First-principles data

At the r2SCAN level, HfTiRhIr (space group #216) shows an electrons per atom (filled shells, Ir 5d) of 7.9 and a band centre from the Fermi level (filled shells, Ir 5d) of -3.89 eV.

According to r²SCAN+rVV10, TaOCl2 (space group C2/m) has a mean Bader basin volume (Ta) of 11.3 Å³, a mean Bader basin volume (O) of 14.3 Å³ and a mean Bader basin volume (Cl) of 26.9 Å³.

According to r²SCAN+rVV10, KTlAgBr6 (space group #5) has a distance to the next valence band of its spin of 0.29 eV.

According to r2SCAN, Fe4Ni15Zn (space group #123) has a mean Bader basin volume (Fe) of 10.1 Å³, a mean Bader basin volume (Ni) of 11.1 Å³ and a mean Bader basin volume (Zn) of 10.5 Å³.

At the r²SCAN+rVV10 level, Ba3SnN (space group #194) shows a states at Fermi level with spin-orbit coupling of 0.69 per eV per atom.

According to r²SCAN+U+rVV10, TlAg2MoBr8 (space group #2) has a mean spins with what they induce (Mo) of 3 μB.

According to r²SCAN+rVV10, alpha-lanthanum sulfide has an electrons per atom (filled shells, La 5d) of 1.8, an electrons per atom (filled shells, La 4f) of 0.2, a band centre from the valence band top (filled shells, La 4f) of -1.42 eV, an electrons per atom (filled shells, S 3p) of 4.7 and a band centre from the valence band top (filled shells, S 3p) of -1.88 eV.

At the r2SCAN level, BaPdCu5P2 (space group #123) shows a mean interband ε2 from 800 to 2500 nm of 17.

According to r²SCAN+rVV10, RbAgPuSeS2 (space group #11) has a plasma frequency of 0.51 eV, a rms Fermi velocity of 0.95 ×10⁵ m/s, a resistivity times mean free path of 220 ×10⁻¹⁶ Ω m², a lowest plasma frequency of 0.08 eV, a highest plasma frequency of 0.80 eV and a resistivity times mean free path along best axis of 110 ×10⁻¹⁶ Ω m².

At the r²SCAN+U level, MgCoP4O12 (space group #15) shows a shear modulus of 43.6 GPa, a Young's modulus of 108 GPa, a Poisson ratio of 0.24, a density of 3.11 g/cm³, a hydrostatic bulk modulus of 67.0 GPa and a universal anisotropy index of 0.54.

At the r²SCAN+U level, Cs2U(PO4)2 (space group #164) shows an energy above hull of 0.0 meV/atom and a density of 4.33 g/cm³.

At the r2SCAN level, Sr2MgNbO6 (space group #225) shows a mean Bader charge (Sr) of 1.64 e, a mean Bader charge (Mg) of 1.76 e, a mean Bader charge (Nb) of 2.85 e and a mean Bader charge (O) of -1.32 e.